Within PET-OMAD-S+D3(BJ) (machine-learned potential), ordered Ga₀.₅Al₀.₅N in P3m1 (P3m1 atomic arrangement with 50% mixed pairs) is found to have an energy per atom referenced to the P3m1-ordered phase with 17% unlike pairs of 0.102 meV/atom.